Q: What does binary-encounter-Bethe (BEB) theory on Hartree-Fock orbitals with an ωB97M-V threshold give for gaseous AuMe3 (name: trimethylgold) (remark: not checked against measurements; Hartree-Fock's electronic state may differ from DFT's)?
A: The peak total electron-impact ionization cross section is 14.7 Å² and the electron energy at the peak of the ionization cross section is 76 eV.

Task: estimate the HSE06 on r²SCAN geometries result for an O atom (bonded to 3 In and 1 Ga; 2.44 Å from the defect) at interstitial H (charge -1; as H on metal; nearest metals Ga at 1.7 Å, In at 1.9 Å, Zn at 2.2 Å, Ga at 3.0 Å and In at 3.4 Å) in amorphous In-Ga-Zn oxide (In:Ga:Zn = 3:1:2) (remark: such values missed their lab check; a learned potential made the glass; the structure isn't a minimum in HSE06; usually not the lowest form at this charge).
Answer: quadrupole coupling C_Q of ¹⁷O -1.81 MHz

Task: estimate the harmonic transition-state theory on optB88-vdW//rev-vdW-DF2 result for the reaction CH3N(CH3)CHC(CH2)O* → CH3N(CH2)CHC(CH2)O* + H* on Ni-terminated δ-Ni2Si(100) (axes b < a < c) (remark: the same calculation in rev-vdW-DF2 missed its lab check on barriers).
Answer: log10 of the forward rate constant in s⁻¹ (200 °C) 3.1, log10 of the forward rate constant in s⁻¹ (300 °C) 4.8, log10 of the forward rate constant in s⁻¹ (400 °C) 6.1 and log10 of the backward rate constant in s⁻¹ (300 °C, per site at unit coverages) 7.1

Task: estimate the CCSD(T)//ωB97X-D3(BJ) result for the ReCl<sub>3</sub> + Cl⁻ channel of DEA to gaseous ReCl<sub>4</sub> (remark: not checked against measurements).
Answer: thermochemical threshold energy at 0 K -0.39 eV

Task: estimate the r²SCAN+rVV10 result for the reaction O-H* + SiMe3(NEt2) → O-SiMe2(NEt2)* + CH4 (first ligand exchange) on amorphous SiO<sub>2</sub> surface with an OH density of 4.1 nm⁻² (lateral cell area of 1.45 nm²) (remark: this method missed its lab check on barriers; one patch of a glass that a learned potential made).
Answer: activation barrier (from the adsorbed state) 1.53 eV, transition-state energy (relative to the separated reactants) 0.47 eV, reverse barrier (from the adsorbed products) 2.44 eV and overall barrier (largest rise from any state to a later one, desorption included) 1.53 eV

Q: What does ωB97M-V//ωB97X-D3(BJ) give for the gas-phase dissociative electron attachment e⁻ + GeF4(PMe3) → GeF4⁻ + PMe3 (remark: not checked against measurements)?
A: The thermochemical threshold energy at 0 K is -0.66 eV.

Q: What does r²SCAN+rVV10//rev-vdW-DF2 give for surface decomposition of SiH<sub>2</sub>F* to SiHF* + H* on the Si termination of tetragonal-phase MoSi<sub>2</sub>(112) (remark: the same calculation in rev-vdW-DF2 missed its lab check; the path may rise further; only an estimate, as no saddle converged)?
A: The activation barrier from the adsorbed reactant is 0.51 eV.

Task: estimate the harmonic transition-state theory on optB88-vdW//rev-vdW-DF2 result for surface decomposition of CH<sub>3</sub>CH<sub>2</sub>CH<sub>2</sub>* to CH<sub>3</sub>CHCH<sub>2</sub>* + H* on the Si termination of tetragonal-phase WSi<sub>2</sub>(112) (remark: the same calculation in rev-vdW-DF2 missed its lab check on barriers; the barrier may be too low, as DFT didn't follow the whole path).
Answer: log10 of the forward rate constant in s⁻¹ (200 °C) -3.9, log10 of the forward rate constant in s⁻¹ (300 °C) -0.9, log10 of the forward rate constant in s⁻¹ (400 °C) 1.3 and log10 of the backward rate constant in s⁻¹ (300 °C, per site at unit coverages) 0.9

Task: estimate the DFT (r2SCAN) result for the point defect Fe<sub>i</sub> in hafnia (space group P4<sub>2</sub>/nmc, tetragonal).
Answer: distance from the Fe atom to its nearest neighbour, O (charge +6) 1.77 Å, distance from the Fe atom to its nearest neighbour, O (charge +4) 1.79 Å, distance from the Fe atom to its nearest neighbour, O (charge +3) 1.87 Å, distance from the Fe atom to its nearest neighbour, O (charge +2) 1.96 Å and distance from the Fe atom to its nearest neighbour, O (charge 0) 2.09 Å

Task: estimate the RPBE result for substitutional Cl on Si sites at the Σ11 (113)[1-10] STGB in fluorite CoSi<sub>2</sub> (with 1.07 solute atoms per square nanometre) (remark: not checked against measurements).
Answer: segregation energy from the same sort of site in bulk CoSi2 (negative if bound) (most stable site) -1.12 eV

Task: estimate the HSE06 on r²SCAN geometries result for a Zn atom (neighbours O at 1.92, 1.94 and 2.04 Å; H at 1.84 Å; nearest metal Ga at 2.89 Å; 1.84 Å from the defect) at an O vacancy holding one H (charge 0; as H on metal; the missing O was bonded to 2 Ga and 2 Zn; nearest metals Ga at 1.6 Å, Ga at 1.7 Å, Zn at 2.1 Å, Zn at 2.4 Å and Zn at 2.9 Å) in amorphous Ga-Zn oxide (Ga:Zn = 1:1) (remark: a learned potential made the glass; this form is never the stable one in HSE06).
Answer: net s spin on the atom (in its PAW sphere) 0.009 electrons, net p spin on the atom (in its PAW sphere) 0.013 electrons and net d spin on the atom (in its PAW sphere) 0.006 electrons

Q: What does rev-vdW-DF2 give for TaNF2 adsorbed on N-terminated ε-TaN(10-11)?
A: The net Bader charge on the adsorbate is -0.54 e, the work function change on adsorption (one adsorbate per 1.12 nm²) is 0.51 eV and the highest harmonic wavenumber of the adsorbate is 685 cm-1.